Simulation summary

| formula | case | functional | remark | result |
|---|---|---|---|---|
| amorphous Ga-Zn-O with Ga:Zn = 1:5 | Zn atom (bonded to 4 O at 1.96 to 2.02 Å), defect-free, melt-quenched sample 2 | DFT-r2SCAN | such values missed their lab check; a learned potential made the glass | ⁶⁷Zn NMR quadrupolar coupling parameter C_Q -14.2 MHz; EFG asymmetry parameter η 0.63 |
| amorphous In-Ga-O with In:Ga = 1:5 | O atom (bonded to 2 In and 1 Ga at 1.88 to 2.20 Å), defect-free, melt-quenched sample 2 | HSE06 on r2SCAN geometries | such values missed their lab check; a learned potential made the glass | ¹⁷O quadrupole coupling C_Q (eQV_zz/h) 5.68 MHz |